Computed values

Q: What does DFT-r2SCAN give for the cesium calcium neptunium oxide Cs₄CaNp₃O₁₂ in No. 229?
A: The average electron effective mass is 3.40 m₀.

Task: estimate the r2SCAN+rVV10 result for Y₂SiCl₂ in No. 166.
Answer: average electron effective mass 0.31 m₀

Q: What does r2SCAN+rVV10 give for the sodium cadmium aluminum selenide NaCd₂AlSe₄ in No. 121?
A: The average electron effective mass is 0.18 m₀.

Q: What does r2SCAN+rVV10 give for C12H20AuF6N4Sb in P-1?
A: The average electron effective mass is 5.30 m₀.

Q: What does DFT-r2SCAN give for the promethium rhenium oxide Pm₆ReO₁₂ in No. 148?
A: The average electron effective mass is 7.80 m₀.

Q: What does r2SCAN+rVV10 give for C30H22Co2N4O10 in P-1?
A: The average electron effective mass is 2.00 m₀.

Task: estimate the DFT-r2SCAN result for ordered ZnSnAs₀.₅P₁.₅ in No. 5.
Answer: average electron effective mass 0.09 m₀

Task: estimate the r2SCAN+U result for the magnesium zinc vanadium oxide Mg₁₄ZnVO₁₆ in No. 47.
Answer: average electron effective mass 0.39 m₀

Q: What does r2SCAN+rVV10 give for C4H8CdO6 in P21/c?
A: The average electron effective mass is 0.94 m₀.

Task: estimate the DFT-r2SCAN result for YBi15Ti12O48 in P1.
Answer: average electron effective mass 1.40 m₀

Task: estimate the DFT-r2SCAN result for Y₂Sc₄C₃S₃ in No. 15.
Answer: average electron effective mass 0.32 m₀

Q: What does DFT-r2SCAN give for the lithium silver plutonium sulfide LiAgPu₂S₄ in No. 10?
A: The average electron effective mass is 9.80 m₀.